DFT results

r2SCAN+U shifted to the HSE06 gap gives MgNi2O4 in P-1 a 589 nm refractive index along an indicatrix axis inclined at 43° to a of 2.19, a RI at 589 nm (42° from the c axis) of 2.69 and a RI at 589 nm (vibration direction 4° from b) of 3.26. r2SCAN+rVV10 shifted to the HSE06 gap gives KSrSb in P4/nmm a refractive index at 589 nm (E ⊥ c) of 3.07 and a refractive index at 589 nm for light polarized along c of 3.08. r2SCAN+rVV10 shifted to the HSE06 gap gives GdPoCl in P4/nmm a refractive index at 589 nm (E ⊥ c) of 3.53 and a refractive index at 589 nm for light polarized along c of 3.26. r2SCAN shifted to the HSE06 gap gives AgBiGe2O6 in C2/c a 589 nm refractive index along an indicatrix axis inclined at 5° to a of 2.04, a refractive index approximately perpendicular to (001) at a wavelength of 589 nm of 2.05 and an index of refraction along b at a wavelength of 589 nm of 2.07.